Simulation summary

When tetragonal Sc2VAsO8 in No. 119 is calculated with DFT-HSE06, the elastic stiffness constant C44 is 53.78 GPa, the νH is 0.327, the polycrystalline P-wave velocity is 7.757 km s⁻¹, the polycrystalline shear wave velocity is 3.936 km s⁻¹ and the Debye temperature derived from elastic moduli is 579.1 K.
When rhombohedral Ga13C2 in No. 166 is calculated with PET-OMat-S (machine-learned potential), the elastic stiffness constant C44 is 31.31 GPa, the νH is 0.255, the polycrystalline P-wave velocity is 4.546 km s⁻¹, the polycrystalline shear wave velocity is 2.607 km s⁻¹ and the Debye temperature derived from elastic moduli is 315.1 K.
We ran PET-MAD-S 1.6+D3(BJ) (machine-learned potential) on rhombohedral CsRbI2Cl12 in No. 166 and found that its elastic stiffness constant C44 is 7.10 GPa, its max. Γ phonon freq. (computed cell) is 280.6 cm-1, its enthalpy of mixing ΔH_mix from the R-3m end members CsICl6 and RbICl6 is -0.567 meV atom⁻¹, its νH is 0.277, its polycrystalline P-wave velocity is 2.749 km s⁻¹ and its polycrystalline shear wave velocity is 1.528 km s⁻¹.
When Al4SeS3Cl4 in P3m1 is calculated with HSE06+D3, the elastic stiffness constant C44 is 2.50 GPa, the enthalpy of mixing ΔH_mix from the P3m1 end members AlSCl and AlSeCl is 1.898 meV atom⁻¹ and the νH is 0.275.
We ran SevenNet-0 (machine-learned potential) on hexagonal HfMoN2 in No. 187 (remark: doubtful: it relaxed to a cell whose proportions differ from the given one's by over 8%) and found that its elastic stiffness constant C44 is 92.15 GPa and its νH is 0.389.
When tetragonal SrRuRhSi2 in No. 119 is calculated with PET-MAD-S 1.6 (machine-learned potential), the elastic stiffness constant C44 is 66.82 GPa, the νH is 0.183, the polycrystalline P-wave velocity is 5.039 km s⁻¹, the polycrystalline shear wave velocity is 3.138 km s⁻¹ and the Debye temperature derived from elastic moduli is 391.5 K.
We ran PET-OMat-S (machine-learned potential) on Co5Pt2Pd in R3m and found that its elastic stiffness constant C44 is 78.39 GPa and its νH is 0.287.
When Mg2CdZn2Se5 in R3m is calculated with SevenNet-0 (machine-learned potential), the elastic stiffness constant C44 is 12.39 GPa, the νH is 0.351, the polycrystalline P-wave velocity is 4.002 km s⁻¹, the polycrystalline shear wave velocity is 1.918 km s⁻¹ and the Debye temperature derived from elastic moduli is 216.3 K.
When tetragonal Ti3NbFe2 in No. 123 is calculated with MACE-MPA-0 (machine-learned potential), the elastic stiffness constant C44 is 68.41 GPa, the νH is 0.357, the polycrystalline P-wave velocity is 5.965 km s⁻¹, the polycrystalline shear wave velocity is 2.810 km s⁻¹ and the Debye temperature derived from elastic moduli is 385.8 K.
When tetragonal Fe4Pt3Ni in No. 123 is calculated with PET-OMat-S (machine-learned potential), the elastic stiffness constant C44 is 141.1 GPa, the νH is 0.262, the polycrystalline P-wave velocity is 5.022 km s⁻¹, the polycrystalline shear wave velocity is 2.851 km s⁻¹ and the Debye temperature derived from elastic moduli is 403.0 K.
We ran SevenNet-0 (machine-learned potential) on hexagonal BaPdO3 in No. 186 and found that its elastic stiffness constant C44 is 13.64 GPa, its νH is 0.305, its polycrystalline P-wave velocity is 3.646 km s⁻¹, its polycrystalline shear wave velocity is 1.931 km s⁻¹ and its Debye temperature derived from elastic moduli is 255.7 K.
We ran PET-OMat-S (machine-learned potential) on rhombohedral LaYSeS in No. 160 and found that its elastic stiffness constant C44 is 62.01 GPa, its νH is 0.310, its polycrystalline P-wave velocity is 4.583 km s⁻¹, its polycrystalline shear wave velocity is 2.404 km s⁻¹ and its Debye temperature derived from elastic moduli is 275.1 K.
We ran PET-OMat-S (machine-learned potential) on tetragonal Sr2RhAuN in No. 123 and found that its elastic stiffness constant C44 is 20.79 GPa, its νH is 0.283, its polycrystalline P-wave velocity is 3.912 km s⁻¹, its polycrystalline shear wave velocity is 2.152 km s⁻¹ and its Debye temperature derived from elastic moduli is 253.4 K.
We ran PET-OMat-S (machine-learned potential) on hexagonal Y6CoSb2 in No. 189 and found that its elastic stiffness constant C44 is 41.19 GPa, its max. Γ phonon freq. (computed cell) is 170.9 cm-1, its νH is 0.275, its polycrystalline P-wave velocity is 4.161 km s⁻¹, its polycrystalline shear wave velocity is 2.319 km s⁻¹ and its Debye temperature derived from elastic moduli is 256.9 K.
We ran DFT-PBEsol on Ga5N2PAs2 in R3m and found that its elastic stiffness constant C44 is 44.02 GPa, its νH is 0.297, its Vickers hardness HV from an empirical formula is 6.563 GPa, its polycrystalline P-wave velocity is 5.312 km s⁻¹, its polycrystalline shear wave velocity is 2.855 km s⁻¹ and its Debye temperature derived from elastic moduli is 366.5 K.
When Au12Cu3Zn in P4/mmm is calculated with MACE-MPA-0 (machine-learned potential), the elastic stiffness constant C44 is 33.41 GPa and the νH is 0.407.